Calculations on rhombohedral BaMgSnWO₆ in R3m, no. 160 with DFT (r2SCAN) yield an average volume per atom of 13.4 Å³ per atom.
Calculations on cubic SnS₂ in Fd3̄m, no. 227 with AMSET without the carriers' screening of phonons (r²SCAN's bands fitted to HSE06's, with spin-orbit coupling) yield a Fröhlich scattering fraction for holes in the impurity-free crystal at 900 K of 91 %, a p-type power factor anisotropy at 900 K (AMSET, best-axis peak over worst-axis value at the same doping) of 1.0, an AMSET best-axis power factor S²σ at optimal hole doping at 900 K of 17.1 μW/(cm K²), an AMSET electrical conductivity at 900 K for a hole concentration of 10¹⁹ cm⁻³ of 3 S/cm and a μp from AMSET at 900 K and 10¹⁹ holes/cm³ of 2 cm²/(V s).
Calculations on the (10-1) surface of Ni5CoS4 in C2 (no spin) with DFT (PBEsol) yield a surface energy per unit area of 1.02 J/m2.
With DFT (r2SCAN), we obtain for the (201) face of monoclinic Mg₁₀N in C2/m, no. 12 a work function of 3.70 eV.
Calculations on sulvanite-type Cu₃VTe₄ in P4̄3m, no. 215 (temperature: 900, bands: hse06, carriers: electrons, doping: 19) with strained cells' levels (r²SCAN, without spin-orbit coupling) yield an electron deformation potential of 1.3 eV.
Calculations on orthorhombic HoNbO₃ in Ima2, no. 46 (temperature: 300) with hybrid DFT (HSE06) yield a HSE06 lattice thermal conductivity κ_lat in the c direction at 300 K from the phonon Boltzmann equation of 28.45 W/m-K.
With DFT (r2SCAN), we obtain for trigonal Fe₂Al₃Ti₅N₁₀ in P3m1, no. 156 a calculated energy gap of 0.00 eV.
Calculations on Hf3O3N2 in R-3m with hybrid DFT (HSE06) yield a calculated energy gap of 3.79 eV.
With DFT (r2SCAN), we obtain for LiBaSn in P63/mmc a calculated energy gap of 0.00 eV.
Calculations on cubic NiCu₇ in Fm3̄m, no. 225 with DFT (r2SCAN) yield a volumetric mass density of 9.24 g cm⁻³, an energy above the lowest-energy combination of other phases of 5 meV per atom and a total DOS at the Fermi energy of 0.30 per eV per atom.
Calculations on NaCl-type DyBi with DFT (r2SCAN) yield an average volume per atom of 31.2 Å³ per atom.
With DFT (r2SCAN), we obtain for tetragonal RaNiO₃ in P4mm, no. 99 a ΔHf of -1.52 eV per atom.